Computed values

At the rev-vdW-DF2 level, Sc2Pb3Ge (#6) shows a density of states within about 0.2 eV of the Fermi level of 0.548 states/eV per atom.
At the r2SCAN+SOC level, CuIr7 (#225) (-3% isotropic strain within the (001) plane) (remark: doubtful: the average over energy may be far from the value at the Fermi level itself, and can even change the other way) shows a density of states within about 0.2 eV of the Fermi level of 1.058 states/eV per atom.